Simulation summary

the reaction SiH2Br* → SiHBr* + H* on Mo(321) by rev-vdW-DF2 (remark: not checked against measurements) → surface reaction energy ΔE, each adsorbate in its own cell -0.74 eV
non-crystalline SiO₂ carrying 4.1 Si-CH₃ terminations per nm² of surface, surface C atom (bonded to 3 H, and to C of the adsorbate; 1.6 Å above the adsorbate-free surface's top heavy atom) beside reacted EtCOOH (turned into C4H9O2 (with CH3 from the slab, on Si)), coverage 0.69 per nm² by r2SCAN+rVV10 (remark: one small patch, and a learned potential made the glass; other products may be lower) → d(C–H) 1.09 Å, C–C(adsorbate) bond length 1.51 Å
the gas-phase dissociative electron attachment e⁻ + SiMe2(NiPr2) → SiMe(NiPr2)⁻ + CH3 by r2SCAN-D4//ωB97X-D3(BJ) (remark: not checked against measurements) → thermodynamic threshold (T = 0 K) 2.08 eV
AlH3(N(CH3)3) adsorbed on Ru(0001) precovered with 13.8 Al per nm², 1.02 nm² cell by rev-vdW-DF2 (remark: this method missed its lab check on clean surfaces; an adsorbed state may be short-lived) → adsorption energy E_ads (negative = bound) -0.95 eV